Within r2SCAN, the (310) surface of RbCu3Se2 [C2/m] is found to have a surface energy σ of 0.3 J/m2. As measured, InSb (F-43m) has a band gap of 0.17 eV (zincblende, 300 K) and a density of 5.775 g/cm³ (cubic, 300 K). zinc-blende InSb was studied in HSE06+D3, where its calculated minimum direct energy gap equals 0.61 eV, its mass density equals 5.88 g cm⁻³ and its formation energy ΔEcp relative to the most competing phases equals -110 meV atom⁻¹. trigonal In2FeS4 [P-3m1] was studied in r2SCAN+rVV10, where its bulk modulus B equals 40 GPa. Within MPB, on r2SCAN with the gap of HSE06, double perovskite Ba2MgWO6 [Fm-3m] is found to have a smallest centre-to-centre separation of a waveguide pair at λ = 450 nm of 701 nm. rhombohedral GdBaO2 [R-3m] was studied in r2SCAN, where its shear modulus equals 64 GPa and its Young's modulus E equals 159 GPa. Zn2SbI [I-42d] was studied in HSE06, where its calculated energy band gap equals 2.0 eV. Within perturbation theory (r2SCAN), monoclinic SrGeSe2 [P21/c] (temperature: 600, bands: hse06, carriers: electrons, doping: 19) is found to have a high-frequency dielectric constant used as input to AMSET of 7.2. Within r2SCAN+U, perovskite VYO3 [Pnma] is found to have a lowest optical phonon frequency of 117 cm^-1.